Simulation summary

1. scheelite-type SrMoO4 (space group I41/a, no. 88), H in an interstitial position: HSE06 (+/0) donor level above the valence band 3.83 eV, (+/0) donor level below the conduction band 1.41 eV, (0/-) acceptor level above the valence band 4.92 eV, (0/-) acceptor level below the conduction band 0.33 eV
2. B1 MgO, B-F pair (B_Mg–F_O): r²SCAN (remark: B_Mg–F_O can rearrange into a lower defect; some electrons of B_Mg(-2) may be the host's own) binding energy for (B_Mg–F_O)′ formed from B_Mg′′ + F_O^{•} (positive means attraction) 2.00 eV
3. Ga2SiTe(001) surface (space group I-42d, no. 122), top layer half a plane of Ga, then SiTe: r2SCAN+rVV10 change in distance of the outermost Ga atoms from the slab midplane on relaxation -1.24 Å
4. CaMgP2O7 (space group P-1, no. 2), interstitial Mg, in the growth that favours it most: r2SCAN with HSE06 band edges (remark: further charges may be stable) formation energy for E_F in the middle of the band gap 2.98 eV
5. GdPSeS3 (space group P21/m, no. 11): HSE06 theoretical monolayer energy gap 2.96 eV
6. InGaZnO4 (space group P2/m, no. 10), Si-Sn pair (Si_Ga–Sn_Ga), an ordered alloy: r²SCAN minimum energy found with respect to the nearest pair for charge +2 and defect–defect distance 4.51 Å -0.08 eV, minimum energy found with respect to the nearest pair for charge +2 and defect–defect distance 4.61 Å -0.06 eV
7. SnS2O6F2 (space group P21/c), (100) surface, ending in O (out of SnO) over Sn (out of SnO) and O: r2SCAN+rVV10 unoccupied surface-state depth (E_c − E_ss) 0.12 eV, mean in-plane tensile surface stress 0.3 N/m
8. SrSeO3 (space group P21/m), interstitial H: r2SCAN with HSE06 band edges (+/-) transition level above the valence band 3.16 eV, (+/-) transition level below the conduction band 1.99 eV
9. beta-Gd2B4O9(100) surface, top layer O, then half a plane of B, O, Gd, O and 3 O, from the bulk band edges: HSE06 electron affinity (EA) 0.07 eV
10. GdGa0.25Sc0.75O3 (space group Pnma), random alloy: r²SCAN E_form -3.58 eV atom⁻¹
11. Al4B6O15 (space group R3), interstitial O, in the growth that favours it most: r2SCAN with HSE06 band edges formation energy for E_F in the middle of the band gap 1.02 eV
12. RbLiO(001) surface (space group Pnma, no. 62), top layer Rb, then O: r²SCAN change in distance of the outermost Rb atoms from the slab midplane on relaxation -0.17 Å